First-principles data

We ran r²SCAN on La₂MgCo₂ (Cmmm) and found that its theoretical density is 5.65 g/cm3, its E_compound − E_competing phases is 55 meV atom⁻¹, its cohesive energy (E_coh) is 3.84 eV per atom and its N(E_F) is 0.56 per eV per atom.

When Er₂Ni₃In₅ (Cmc2₁) is calculated with r²SCAN, the bulk modulus is 93 GPa.

We ran r²SCAN+rVV10 on interstitial Br in BiIn2Te3 (Immm) and found that its ΔM_tot of the cell on adding one Br atom is 0.00 μB.

We ran the study of doping limits (r²SCAN+rVV10, against HSE06's band edges) on Ga₄SnSb₂Se (I4̄2m) and found that its n-type dopability limit below the conduction-band minimum (CBM) is 0.45 eV and its p-type doping limit relative to the valence band maximum is 0.16 eV.

When a selenium-for-fluorine substitution in Ca₂LaAgF₈ (I4/mmm) is calculated with the study of a defect (r²SCAN, along one configuration coordinate), the defect emission linewidth (FWHM) at room temperature is 0.63 eV and the defect Huang-Rhys factor S is 28.7.

We ran r²SCAN+rVV10 on MoAs (molybdenum monoarsenide) (P6̄m2) and found that its net magnetization is 0.00 μ_B/atom.

When Ag₂BeSnS₄ (I4̄) is calculated with HSE, the calculated E_g^dir is 2.08 eV and the calculated band-gap energy (incl. SOC) is 2.07 eV.

When PdRh₂Te₆ (C2/m) is calculated with r²SCAN+rVV10, the elongation of the Wulff shape is 1.21, the equilibrium morphology flatness is 1.287, the fraction of the Wulff shape covered by the predominant {hkl} family is 29 %, the ⟨γ⟩_Wulff is 0.68 J/m2, the E_form (5 nm NP) is -0.270 eV per atom and the sphericity of the Wulff shape is 0.91.